Simulation summary

With GGA-PBEsol, we obtain for PtNi3Si4 in #6 a volume of 12.6 Å³/atom.
With MACE-MPA-0 (machine-learned potential), we obtain for Ca2FeSbO6 in #11 (remark: not the ground state) a volume of 12.1 Å³/atom.
Calculations on CoNi3GeSi3 in #6 (at 6 gigapascals) with GFN1-xTB (tight binding) (remark: doubtful: it relaxed to a cell whose proportions differ from the given one's by over 8%) yield a volume of 12.6 Å³/atom.
With PBE+U, we obtain for Ag3NiF6 in #225 a volume of 14.5 Å³/atom.